Computed values

According to SevenNet-l3i5+D3(BJ) (machine-learned potential), wurtzite OZn (biaxial ε_∥ = -2.4%, (0001) plane) has an energy relative to the unstrained cell of 9.154 meV/atom and a mean in-plane stress, positive in tension of -5.103 GPa.
At the PBE level, rhombohedral Al2LaO6Y [R32] (+1% axial strain along [0001] at fixed cross-section) shows an energy relative to the unstrained cell of 1.124 meV/atom and a uniaxial stress, positive in tension of 3.454 GPa.
According to PET-OMAD-S (machine-learned potential), rhombohedral LiSbTe2 [R-3m] (biaxial ε_∥ = -3%, (0001) plane) has an energy relative to the unstrained cell of 10.14 meV/atom and a mean in-plane stress, positive in tension of -1.938 GPa.
According to SevenNet-0 (machine-learned potential), tetragonal HfO6RuSr2 [P4/mmm] (under biaxial strain of -2.4% in the (100) plane, other dimensions fixed) has an energy relative to the unstrained cell of 17.95 meV/atom and a mean in-plane stress, positive in tension of -9.476 GPa.
According to PBE+D3(BJ), Sb4Se3Te3 [Pmn21] (-1% biaxial strain in the (010) plane) has an energy relative to the unstrained cell of 1.398 meV/atom and a mean in-plane stress, positive in tension of -0.761 GPa.
According to PET-MAD-S 1.6 (machine-learned potential), monoclinic Ag4Cu5SbSn2 [Cm] (under biaxial strain of -4.5% in the (001) plane, other dimensions fixed) (remark: doubtful: it relaxed to a cell whose proportions differ from the given one's by over 8%) has an energy relative to the unstrained cell of 49.47 meV/atom and a mean in-plane stress, positive in tension of -12.04 GPa.
At the MACE-MPA-0 (machine-learned potential) level, hexagonal Fe3LaSi2 [P6/mmm] (biaxial ε_∥ = -2.4%, (0001) plane) shows an energy relative to the unstrained cell of 14.69 meV/atom and a mean in-plane stress, positive in tension of -6.957 GPa.
According to Stillinger-Weber (force field), monoclinic Cd2Hg2Se3Te [Pm] (shear strain of +2.25% between the [100] and [001] directions) has an energy relative to the unstrained cell of 0.961 meV/atom and a shear stress of 0.462 GPa.